With r2SCAN meta-GGA, we obtain for a neutral palladium-on-nickel antisite (Pd_{Ni}) in SrPdNiZn (space group R3m, no. 160) (32-atom supercell, elemental reference states) a defect formation enthalpy ΔH_f of -0.93 eV. With DFT (PBEsol), we obtain for Ga8N2As3PSb2 (space group C2, no. 5) a hole eff. mass (directional harmonic avg.) of 0.135 m₀ and a ΔE_mix vs. I-42m Ga4NAs2Sb and I-42m Ga4NP2Sb of 1.040 meV/atom. With r2SCAN meta-GGA, we obtain for TiMn2O6(10-10) surface (space group P-31m, no. 162) (16.5 Å thick film) (remark: not the ground state) a γ_surf of 2.04 J m-2. Calculations on Ag2ZnGeSe3Te (space group Amm2, no. 38) with PET-OMAD-S (machine-learned potential) yield a volume per atom of 25.6 Å3/atom. With DFT (PBEsol), we obtain for ordered Zr0.375Ti0.625N (space group R-3m, no. 166) an elastic stiffness constant C33 of 477.7 GPa, an elastic stiffness constant C44 of 210.9 GPa and a Poisson's ratio ν_H in the Hill approximation of 0.240. With DFT (PBEsol), we obtain for CuBSe2(010) surface (space group Pna2_1, no. 33) (3.7 Å thick film) an ionization energy of 5.06 eV. Calculations on a neutral iridium-on-tantalum antisite (Ir_{Ta}) in TaIrRh (space group P6_3/mmc, no. 194) (calculated in a cell of 36 atoms) with HSE06 hybrid DFT yield a density of states within about 0.4 eV of the Fermi energy of 0.571 states/eV per atom. With HSE06 hybrid DFT, we obtain for La6CN2(110) surface (space group P-1, no. 2) (12.4 Å thick film) a calculated electronic band gap of 0.00 eV. With HISS, we obtain for PdFeCu3Ni2 (space group P1, no. 1) (remark: doubtful: it includes the strain energy of another functional's geometry) a ΔE_mix vs. P-1 PdCu4Ni2 and P-1 PdFe4Ni2 of -152.6 meV/atom. With r2SCAN meta-GGA, we obtain for oxygen-site chlorine (Cl_{O}) in Ba2IrZnO6 (space group Fm-3m, no. 225) (1 of 18 replaced) (remark: not the ground state) a net spin magnetic moment per cell of 8 μB and a largest local magnetic moment (spin contribution) of 1.296 μB. Calculations on a 2D sheet of CdI2-type hafnium diselenide (2-layer) with r2SCAN+D3(BJ) yield a mean nearest-neighbour distance of 2.664 Å, an out-of-plane distance between the outermost atoms of 9.329 Å and an average interlayer spacing of 6.223 Å. Calculations on TaW3MoN5 (space group P3m1, no. 156) with TM yield a density of states within about 0.4 eV of the Fermi energy of 0.459 states/eV per atom.